Compound; Space group; Case; Functional; Remark; Phonon-limited resistivity at 300 K [μΩ cm]
Sc3Sb2Se; P-3m1; on the lattice of Y3Sb2Se; r²SCAN; -; 55
TiAgAl5; P4/mmm; -; r²SCAN; -; 29
SrAl; I4/mmm; -; r²SCAN; -; 105
Sr2NiCuP2; P-6m2; -; r²SCAN; -; 22
CaPdAlSi2; I-4m2; -; r²SCAN; -; 14
MgScNi; Cmcm; -; r²SCAN; -; 23
Nb2W3Al; R-3m; lattice parameters set to Nb2V3Al values; PBEsol; -; 13
Pt2Ga2Al; P-3m1; lattice parameters set to Ni2Ga2Al values; r²SCAN; -; 5
Y2ScAg3; P4/mmm; -; PBEsol; -; 22
MgWRu2; P4/mmm; -; PBEsol; -; 14
YZn2Al; Amm2; -; r²SCAN; -; 34
Sc2CuGa3; P3m1; -; r²SCAN; -; 22
Ca2Au; I4/mmm; -; r²SCAN; -; 13
ordered Ta0.5Nb0.5N; Pmma; -; PBEsol; -; 19
In2GaTe3; P-3m1; -1% biaxial strain in the (0001) plane; r²SCAN; -; 32
Zr3As; Pm-3n; -; PBEsol; doubtful; 102
ScHfTi2P2; I4mm; -; r²SCAN; -; 26
ZrAl2Ga; P4/mmm; lattice parameters set to ZrZn2Ga values; PBEsol; -; 11
Zr2AuAg; Pmmm; lattice parameters set to Zr2AuZn values; PBEsol; -; 21
TiTaWRh; F-43m; -; PBEsol; -; 14
Ti2VC3; P-3m1; -; r²SCAN; -; 34
Nb3C; Cmcm; lattice parameters set to V3C values; PBEsol; -; 15
BaAu2Ni; R-3m; -; PBEsol; -; 16
TaRu2RhAl2; P4mm; -; r²SCAN; -; 31
W2AgRh; Pmm2; -; r²SCAN; -; 27
NbWB2; Pmc21; -; PBEsol; -; 19
Sc3TiZn4; P4/mmm; -; r²SCAN; -; 44
Ca4CuZn; P4/mmm; lattice parameters set to Ca4AuZn values; PBEsol; -; 21
VW; Fd-3m; -; PBEsol; -; 7
ZrNbW2N4; Pmm2; -; r²SCAN; -; 41
HfPd2Zn; P63/mmc; -; r²SCAN; -; 18
TiNi3Zn2; P4/mmm; -; PBEsol; -; 21